La$_{4}$Y$_{3}$AlO$_{12}$ (P$\bar{1}$) by r2SCAN meta-GGA => energy of mixing from LaYO3 and LaAlO3 in the Pnma structure 65.26 meV/atom
Ge$_{7}$SSe$_{3}$Te$_{3}$ (Cm), Bi$_{Ge}$ center (site 2 of 7), 1 of 28 replaced by HSE06 hybrid DFT => theoretical widest gap near the Fermi level 0.620 eV, theoretical gap between filled and empty levels 0.000 eV
Mg$_{2}$Zn$_{2}$S$_{3}$Se (P4/mmm) by r2SCAN meta-GGA => elastic constant C33 151.0 GPa, elastic constant C44 56.81 GPa, Poisson's ratio (Hill average) 0.242, longitudinal speed of sound in a polycrystal 6.056 km/s, transverse speed of sound in a polycrystal 3.535 km/s, elastic Debye temperature 448.4 K
La4PSb3 (Cmmm) by r2SCAN meta-GGA => formation energy -1.58 eV per atom
TiFeP (P$\bar{6}$2m) by rSCAN (remark: doubtful: it includes the strain energy of another functional's geometry) => formation energy -0.97 eV per atom
Ag$_{8}$As (I4/mmm), (100) facet, 4.3 Å slab by HSE06 hybrid DFT => work function 3.87 eV
HfRhNiZn (I-4m2), (100) surface, 8.1 Å film by HSE06 hybrid DFT => work function 4.21 eV
Sb$_{4}$SeTe$_{5}$ (Imm2), (100) facet, 8.7 Å slab by DFT (PBEsol) => work function 4.23 eV